formula; space group; system; method; remark; result
amorphous In-Zn oxide (In:Zn = 2:1); -; "In atom (bonded to 5 O; to 4 O without the defect; 3.57 Å from the defect) at an O vacancy (charge +2; the missing O was bonded to 3 In; nearest metals In at 2.2 Å, In at 2.2 Å, In at 2.8 Å, In at 3.3 Å and In at 3.6 Å)"; DFT (r2SCAN); "not checked against measurements; a learned potential made the glass; includes a lasting rearrangement of the glass; without the cell's charged background, about 0.2 eV higher per unit of positive charge; with the core hole its sign may differ"; "initial-state chemical shift of the In 1s binding energy from its mean in the defect-free film 0.05 eV; initial-state In 1s core-level shift (CLS) from the same atom's binding energy in the pristine structure -0.36 eV"
W(110) (bare) against a-Si3N4 terminated by NH2 at 4.3 per nm² and NH at 4.3 per nm²; -; "initial uptake of dimethylbis(methylcyclopentadienyl)hafnium after the inhibitor aniline (100 Pa; a layer with a one-molecule gap in each cell wherever it stays), precursor at 10 Pa"; transition-state theory on optB88-vdW//r2SCAN+rVV10 (no better than guessing on published processes); "r2SCAN+rVV10 missed its lab check on sticking probabilities; first steps on ideal surfaces, not a film's selectivity; one patch of a glass that a learned potential made; the slab has a lower form; this approach missed its lab check on selectivity; uptake on W(110) may be too high"; "log10 of the ratio of the uptake rate on W(110) to that on Si3N4 at 150 °C 7.8; log10 of the ratio of the uptake rate on W(110) to that on Si3N4 at 250 °C 7.4; log10 of the ratio of the uptake rate on W(110) to that on Si3N4 at 350 °C 6.5"
pseudomorphic Au/Nb(100); -; -; r2SCAN+rVV10; -; "film strain from lattice mismatch, own FCC (100) reference (+ = tensile, − = compressive) 13.6 %; film strain from lattice misfit, bcc (100) at the same volume per atom as the unstrained state (positive for tension) 1.2 %"
wurtzite AlN with Mg on 8.33% of the cation sites and Si on 8.33% of the cation sites; -; stress-free, one quasi-random Al40Mg4Si4N48 cell, single domain; DFT (LDA); not checked against measurements; "piezoelectric stress coefficient e33 1.64 C/m2; piezoelectric stress coefficient e31 -0.65 C/m2; piezoelectric stress coefficient e15 -0.37 C/m2; clamped-film piezoelectric coefficient e31,f -1.18 C/m2"
a-SiO2 with a surface OH coverage of 4.1 per nm²; -; reaction Mo(CO)6 → Mo(CO)5* + CO, 1.45 nm² cell; HSE06-D3(BJ)//r2SCAN+rVV10; "not checked against measurements; one patch of a glass that a learned potential made; the slab has a lower form"; "ΔE_rxn (separated reactants → adsorbed products) 0.03 eV; overall reaction energy, separated reactants to separated products 0.16 eV; product desorption energy 0.12 eV"
Ti_6 on monolayer h-BN; -; unreacted with the surface; DFT-PBEsol; the same calculation in r2SCAN+rVV10 missed its lab check; energy of the heaped or upright form less the flat-lying form -0.78 eV
gaseous NbF2Cl⁻; -; quartet, anion of: chlorodifluoroniobium; ωB97X-D3(BJ); a ground state's spin is unsure; "Nb–F distance (center to ligand) 1.972 Å; distance between Nb and Cl 2.431 Å; Cl–Nb–F interatomic angle 122 degrees; F–Nb–F valence angle 115 degrees"
Mo3NiB3; Cmcm; r2SCAN structure, axes a < b < c; r2SCAN + spin-orbit coupling; -; "specific Sharvin conductance, (001) plane 0.465 ×10¹⁵ S/m²; specific Sharvin conductance, (100) plane 0.481 ×10¹⁵ S/m²; specific Sharvin conductance, (010) plane 0.515 ×10¹⁵ S/m²; specific Sharvin conductance, (110) plane 0.495 ×10¹⁵ S/m²; specific Sharvin conductance, (101) plane 0.482 ×10¹⁵ S/m²; specific Sharvin conductance, (011) plane 0.521 ×10¹⁵ S/m²"
gas-phase electron–Si(CF3)F2 collision process yielding the Si(CF3)F⁺ fragment ion, a neutral F atom and 2 free electrons; -; -; CCSD(T)//ωB97X-D3(BJ); not checked against measurements; thermochemical threshold E_th(0 K) 14.85 eV
reactant complex of the gas-phase protolysis NiCp2 + HCOOH → Ni(HCOO)Cp + CpH; -; triplet; PBE0-D3(BJ)//ωB97X-D3(BJ); not checked against measurements; enthalpy at 298 K with respect to the infinitely separated reactants -17.9 kJ mol⁻¹
HCOOH on clean amorphous InGaZnO4; -; coverage 0.86 per nm², intact; r2SCAN+rVV10; "one small patch, and a learned potential made the glass; at best metastable, as a reacted form is lower in r2SCAN+rVV10"; "Bader net charge on the adsorbed molecule or its fragments 0.02 e; change in vacuum level on adsorption -0.49 eV"
clean (100)-oriented TiN surface; -; "WCl5 adsorbed on a full inhibitor layer of aniline (bound by aniline → C6H6N* + ½ H2; 4.5 per nm²), 1.78 nm² cell"; r2SCAN+rVV10; "not checked against measurements; its electronic state is in doubt; the adsorbed precursor is ionized, so this holds only at about one per cell"; E_ads of the molecule (negative = bound) -0.82 eV
wurtzite AlN co-doped with Mg (16.7% of cation sites) and Ti (16.7% of cation sites); -; (0001) film at -1% biaxial strain, one quasi-random Al32Mg8Ti8N48 cell, single domain; DFT-PBEsol; not checked against measurements; "elastic constant C11 321 GPa; elastic constant C12 145 GPa; elastic constant C13 120 GPa; elastic constant C33 265 GPa; elastic constant C44 88 GPa"
antipolar orthorhombic (Pbca) Hf0.5Zr0.5O2 with Gd on 3.12% of the cation sites, Ga on 3.12% of the cation sites and compensating vacancies on 1.56% of the O sites; -; stress-free, one quasi-random Hf15Zr15GdGaO63 cell; HSE06 on r2SCAN+rVV10 geometries; "not checked against measurements; 4f levels left out"; calculated electronic band gap (counting any defect levels) 5.3 eV
the reaction (Cp)* + O* → cyclo[CCHCHCHCH]* + OH* on Rh(111); -; -; rev-vdW-DF2; -; "d(C–H) at the transition state for the bond being cleaved 1.57 Å; forming H-O bond distance at the TS 1.13 Å; modulus of the imaginary harmonic frequency of the transition structure on a rigid slab 783 cm⁻¹; Q_ads^TS (Bader, net) -0.79 e; change in forward activation energy on including zero-point energy -0.17 eV"
AlN in the amorphous state; -; one N2 molecule, at one cell's lowest site, centred 1.93 Å from the nearest atom of the undisturbed glass, closest contact N to Al 2.11 Å, at rest; r2SCAN+rVV10; "a learned potential made the glass; bonds of the glass change; for the intact gas, which may also react with the glass; the gas is partly an ion, which semilocal DFT favours"; "highest harmonic vibrational wavenumber of the guest in the rigid glass 2320 cm⁻¹; 2nd largest harmonic wavenumber of the guest species with the host immobilized 330 cm⁻¹; 3rd highest harmonic eigenfrequency of the guest with the glass immobilised 320 cm⁻¹; guest harm. vib. freq. (4th highest, glass fixed) 290 cm⁻¹; guest harm. vib. freq. (5th highest, glass fixed) 250 cm⁻¹; guest harm. vib. freq. (6th highest, glass fixed) 190 cm⁻¹"
reaction SiH4* + F* → SiH3* + HF* on Mo(110) precovered with 7.1 F per nm²; -; 1.12 nm² cell; optB88-vdW//rev-vdW-DF2; "the same calculation in rev-vdW-DF2 missed its lab check on clean surfaces' barriers; the layer rearranges into a higher form than its reference, and a lower one may exist; an adsorbed state may be short-lived; it may split as it lands; only an estimate, as no saddle converged"; E_act vs. separately adsorbed reactants 1.43 eV
aqueous cleavage of the Si-N bond of Si(NH2)2-NH in the ring Si(NH2)2NH(SiH2NH)2 (a cluster model of silicon nitride) by HF with H3O⁺; -; 3 further explicit waters, etchant at 1 mol/L, its parts already together, associative path; r2SCAN-D4/SMD//B3LYP-D4; "this method missed its lab check; probably overstates the barrier, as another protonated group would leave first; another path, with a much lower barrier, may be taken instead; ωB97M-V's Si-N barriers are far below those from measured etch rates"; "effective activation Gibbs energy at 25 °C (maximum rise above the lowest preceding minimum, reactants included) 23.0 kJ mol⁻¹; log₁₀(k_TST/s⁻¹) per bond (25 °C, [preassociated etchant] = 1 M) 8.8"
gas-phase reaction Hf(CH3)2Cp2 + Si(O)(OSiH3)2 → Hf(OSi(CH3)(OSiH3)2)(CH3)Cp2; -; "second reactant: a molecular model of a silanone, which is an Si=O; surface modeled: silica"; ωB97M-V//ωB97X-D3(BJ); not checked against measurements; "ΔH_rxn at 298 K -396.8 kJ mol⁻¹; reaction Gibbs energy Δ_rG at 100 °C and 1 bar -320.1 kJ mol⁻¹; reaction Gibbs energy Δ_rG at 200 °C and 1 bar -298.9 kJ mol⁻¹; reaction Gibbs energy Δ_rG at 300 °C and 1 bar -277.8 kJ mol⁻¹; reaction Gibbs energy Δ_rG at 400 °C and 1 bar -256.7 kJ mol⁻¹"
bare bixbyite In2O3(111); -; reaction In(CH3COO)* + CH3COOH(g) → In(CH3COO)2* + H* (on O) at a top In atom (originally bonded to 5 O), 1.78 nm² cell; ωB97M-V//r2SCAN+rVV10; "not checked against measurements; a state may be metastable"; reaction energy for uptake of the ligand -1.09 eV
C2H6* → C2H5* + H* on Al/Ir-terminated IrAl(110); -; -; RPBE//rev-vdW-DF2; the reactant is unbound in this method, so this means little; barrier height from the adsorbed reactant to the transition state 0.88 eV
gas-phase reaction CH3N(CH3)CH2CHNCH3 → CH3NCHCH2 + N(CH3)2; -; -; PBE0-D3(BJ); not checked against measurements; "enthalpy of reaction at 298 K 261.2 kJ mol⁻¹; ΔS_reaction (T = 298 K, P = 1 bar) 193 J/(mol K)"
initially unpassivated platinum (110) surface with chlorine adsorbed to an areal density of 4.6 atoms/nm²; -; 0.87 nm² cell; r2SCAN+rVV10; "its electronic state is in doubt; r2SCAN+rVV10's magnetism here may be an artefact"; "mean Bader charge per added chlorine atom bonded to 2 Pt -0.32 e; mean length of the Cl-Pt bonds formed by added Cl with Pt coordination number 2 2.369 Å"
HF2⁻ attack on Si(GeH3)(SiH3)2–H (molecular model of SiGe) in water with rupture of the Si–H bond; -; 3 further explicit waters, etchant at 1 mol/L, direct path with no adduct; LC-ωPBE-D3(BJ)/SMD//B3LYP-D4; this method missed its lab check; "reactant-complex free energy at 25 °C, referenced to the free reactants 31.9 kJ mol⁻¹; free energy barrier measured from the isolated reactants at 25 °C for forming Si–F and breaking Si–H with H transfer 82.5 kJ mol⁻¹; relative free energy of the product complex (PC) at 25 °C, with the sum of the isolated reactants set to zero -20.6 kJ mol⁻¹"